DFT results

Crystal  Space group  Theory  Result
ZnIrCa2  Amm2  DFT (r2SCAN)  free-carrier plasma frequency 3.72 eV; rms Fermi velocity ⟨v_F²⟩^(1/2) 5.71 ×10⁵ m/s; ρ·λ 20.9 ×10⁻¹⁶ Ω m²; min. plasma freq. 2.86 eV; largest principal plasma frequency 4.71 eV; ρλ along the most favorable axis 13.9 ×10⁻¹⁶ Ω m²
K3Rb2F5  C2/m  DFT (r2SCAN)  electron effective mass along [010] 0.52 mₑ; electron effective mass perpendicular to that direction 0.57 mₑ
TiSrAsF  P4/nmm  DFT (r2SCAN)  C11 117 GPa; C12 48.7 GPa; C13 43.3 GPa; C33 100 GPa; C44 41.4 GPa; C66 43.1 GPa
IrRh3Ca2Ge4  P-4m2  DFT (r2SCAN)  real part ε1 of the complex permittivity for 633 nm light 1.5; imaginary permittivity ε″ at 633 nm 16